Calculated properties

We ran TASK on Cu2ZnGaSi2P3S3 in P31 and found that its calculated smallest vertical gap minus fundamental gap at the TASK level is 0.42 eV.
When BaNb2O6 in Amm2 is calculated with TASK, the calculated smallest vertical gap minus fundamental gap at the TASK level is 0.37 eV.
We ran TASK on half-Heusler ZrIrAs in F-43m and found that its calculated smallest vertical gap minus fundamental gap at the TASK level is 0.00 eV.
When orthorhombic HfSnGeS$_{4}$ in Pnma is calculated with TASK, the calculated smallest vertical gap minus fundamental gap at the TASK level is 0.02 eV.
We ran TASK on cubic sodium tin oxide Na$_{2}$Sn$_{2}$O$_{3}$ in I2$_{1}$3 and found that its calculated smallest vertical gap minus fundamental gap at the TASK level is 0.11 eV.
We ran TASK on orthorhombic PtGeS in Pca2$_{1}$ and found that its calculated smallest vertical gap minus fundamental gap at the TASK level is 0.56 eV.
When ZrNH in P21/m is calculated with TASK, the calculated smallest vertical gap minus fundamental gap at the TASK level is 0.15 eV.
When orthorhombic YSbSe$_{3}$ in Pnma is calculated with TASK, the calculated smallest vertical gap minus fundamental gap at the TASK level is 0.00 eV.